{"compound": "amorphous InGaZnO4", "system": "In atom (neighbours O at 2.12, 2.15, 2.17, 2.17 and 2.31 Å; nearest metal Zn at 3.09 Å; 4.99 Å from the defect) at an O vacancy (charge +1; the missing O was bonded to 2 In and 1 Ga; nearest metals Ga at 1.9 Å, In at 2.1 Å, In at 3.0 Å, Ga at 3.7 Å and Ga at 3.7 Å)", "method": "r2SCAN meta-GGA", "remark": "not checked against measurements; a learned potential made the glass; it may ionize in a larger cell; this method's Ga and In couplings were 30 to 70% too small in two measured radicals; the isotropic part lacks core polarization; this form is never the stable one in HSE06", "Fermi contact term for ¹¹⁵In [MHz]": 228, "smallest-magnitude principal value of the ¹¹⁵In hyperfine tensor [MHz]": 226, "¹¹⁵In HFCC (intermediate-magnitude principal component) [MHz]": 226, "strongest principal hyperfine coupling to the indium-115 nucleus [MHz]": 232}